Calculations on the neutral lead vacancy (site 3 of 8) in monoclinic Pb8S3Se3Te2 (Pm) (32-atom supercell, elemental reference states) with DFT (LDA) (remark: doubtful: it includes the strain energy of another functional's geometry) yield an E_form of 2.2 eV. Calculations on the neutral palladium vacancy (4-fold site) in orthorhombic Pd3CuO6 (palladium copper oxide) (Cmmm) (30-atom supercell, elemental reference states) with DFT (r2SCAN) yield an E_form of 4.0 eV. Calculations on the neutral cesium vacancy (site 3 of 3) in monoclinic intermetallic Cs3RbCd2Pb2 (Pm) (32-atom supercell, elemental reference states) with DFT (LDA) (remark: doubtful: it includes the strain energy of another functional's geometry) yield an E_form of 1.7 eV. With hybrid DFT (HSE06), we obtain for the neutral bromine vacancy in monoclinic Sb4O5Br2 (P2_1/c) (44-atom supercell, elemental reference states) (remark: doubtful: it includes the strain energy of another functional's geometry) an E_form of 2.5 eV. Calculations on a neutral Pt-on-Au antisite (site 2 of 3) in PtAu2Cu3 (C2/m) (36-atom cell, from the pure elements) with DFT (PBEsol) yield an E_form of -0.2 eV. Calculations on a neutral fluorine interstitial in triclinic W2Re2SSe7 (P1) (24-atom supercell, elemental reference states) with r2SCAN+rVV10 yield an E_form of -2.0 eV. With hybrid DFT (HSE06), we obtain for the neutral barium vacancy in monoclinic BaSbAs2 (C2/m) (32-atom supercell, elemental reference states) (remark: doubtful: it includes the strain energy of another functional's geometry) an E_form of 4.2 eV. With hybrid DFT (HSE06), we obtain for the neutral calcium vacancy in cubic intermetallic CaAg5 (F-43m) (24-site supercell, μ_Ca at the Ca-rich limit) (remark: doubtful: it includes the strain energy of another functional's geometry) an E_form of 2.3 eV.